Compound & Space group & Case & Method & Remark & Result & expt. \\
\hline
cubic In$_{2}$Ge$_{2}$O$_{7}$ & - & P atom occupying an O lattice site (2-fold site), 1/28 substitution & DFT-HSE06 & doubtful: the k-points may have missed a band edge, or a crossing of bands & calculated HOMO-LUMO energy gap ΔE$_{HL}$ 0.362 eV & - \\
RhSb & Pnma & (001) surface, 12.6 Å film & DFT-r2SCAN & - & surface energy per unit area 1.02 J/m² & - \\
Ti$_{2}$Ta$_{2}$NbRu$_{5}$ & #123 & - & MACE-MPA-0 (machine-learned potential) & - & C$_{44}$ 43.23 GPa; isotropic Poisson ratio (VRH) 0.362; polycrystalline P-wave velocity 5.145 km/s; transverse sound velocity v$_{t}$ of the polycrystalline aggregate 2.392 km/s; θ$_{D}$ from elastic constants 321.5 K & - \\
Zr$_{2}$TiGeO$_{8}$ & #82 & Al atom occupying a Ge lattice site, 1/4 substitution & DFT-r2SCAN & - & substitutional energy -1.07 eV & - \\
VWCo2Ge2 & Pmn21 & - & MACE-MPA-0 (machine-learned potential) & - & formation energy -0.17 eV per atom & - \\
ordered Hf$_{1.5}$Zr$_{0.5}$Ni$_{2}$GaBi & #5 & - & DFT-PBEsol & - & average electron effective mass 0.52 mₑ & - \\
Cu2CdSiS4 & Pmn21 & Br substituting for S (site 2 of 3), 1 in 16 & DFT (LDA) & doubtful: it includes the strain energy of another functional's geometry & substitutional energy 1.80 eV & - \\
Sc$_{4}$RuCo & #97 & (100) surface plane, film thickness 9.4 Å & DFT-r2SCAN & - & surface energy per unit area 1.20 J/m² & - \\
Sr3V2O8 & R-3m & In substituting for Sr (10-fold site), 8.33% In & DFT-HSE06 & - & calculated widest gap in the density of states around E$_{F}$ 2.038 eV; calculated HOMO-LUMO energy gap ΔE$_{HL}$ 1.248 eV; total magnetic moment per cell 1 Bohr magnetons; largest local spin magnetic moment μ$_{spin}$ 0.270 Bohr magnetons & undoped Sr3V2O8 (rhombohedral, R-3m): optical gap = 3.85 eV (fundamental absorption boundary, optical absorption) \\
Sc$_{3}$Hf$_{2}$N$_{4}$ & #12 & (001) surface plane, film thickness 20.2 Å & DFT-r2SCAN & - & WF 3.71 eV & - \\
Ca2RuZn3 & R-3m & neutral H interstitial, 24-atom cell, from the pure elements & DFT (LDA) & doubtful: it includes the strain energy of another functional's geometry & defect formation energy -0.72 eV & - \\
Co2Pt4Ni3 & C2/m & (100) surface, 12.2 Å film & DFT-PBEsol & - & WF 5.31 eV & - \\
Rb$_{2}$BaO$_{2}$ & #12 & F atom occupying an O lattice site, 1/14 substitution & DFT-HSE06 & doubtful: the run may have ended in a false, metastable or unconverged electronic or spin state & calculated HOMO-LUMO energy gap ΔE$_{HL}$ 0.000 eV; total magnetic moment per cell 0.000 Bohr magnetons; largest local spin magnetic moment μ$_{spin}$ 0.000 Bohr magnetons & - \\
MgSnSi$_{2}$O$_{6}$ & #15 & - & DFT-PBEsol & - & volume per atom 13.3 Å³ per atom & - \\
Y$_{2}$Au$_{3}$AgGa$_{4}$ & #115 & neutral Au on the Y site, vs. pure elements, 30 atoms/cell & DFT-HSE06 & doubtful: it includes the strain energy of another functional's geometry & defect formation energy 3.53 eV & - \\
V14MoIr & P4/mmm & neutral V vacancy (site 2 of 5), 32-atom cell & r²SCAN+SOC & - & DOS within ~0.4 eV of E$_{F}$ 1.217 states/eV per atom & - \\
Na$_{3}$Ca$_{3}$AlP$_{4}$ & #186 & - & RS-DDH & - & calculated widest gap in the density of states around E$_{F}$ 2.091 eV; calculated HOMO-LUMO energy gap ΔE$_{HL}$ 2.091 eV & - \\
VCrB2 & Amm2 & neutral B vacancy (site 2 of 2), 28-atom cell & DFT-PBEsol & - & DOS within ~0.4 eV of E$_{F}$ 0.486 states/eV per atom & - \\
Ti$_{3}$Sn & #221 & Zr atom occupying a Sn lattice site, 1/8 substitution & DFT-HSE06 & - & DOS within ~0.4 eV of E$_{F}$ 0.870 states/eV per atom & - \\
Rb$_{2}$AgRhCl$_{6}$ & #225 & - & DFT-r2SCAN & - & average electron effective mass 0.46 mₑ & - \\
InCu$_{3}$Ga$_{4}$O$_{8}$ & #25 & Zn atom occupying a Ga lattice site (site 1 of 2), 1/8 substitution & DFT-r2SCAN & - & substitutional energy 1.44 eV & - \\
Mg$_{5}$P$_{8}$ & #12 & Na atom occupying a Mg lattice site (site 3 of 3), 1/20 substitution & DFT-PBEsol & - & calculated widest gap in the density of states around E$_{F}$ 0.473 eV; calculated HOMO-LUMO energy gap ΔE$_{HL}$ 0.000 eV & - \\
Au$_{8}$Cu & #139 & neutral O interstitial defect, copper-rich, 27 atoms/cell & WC & doubtful: it includes the strain energy of another functional's geometry & defect formation energy 0.99 eV & - \\
ordered MoSe$_{1.6}$Te$_{0.4}$ & - & neutral Te vacancy (site 2 of 2) in a sheet, calculated in a cell of 30 atoms & r²SCAN+rVV10 & doubtful & electron affinity 4.50 eV & - \\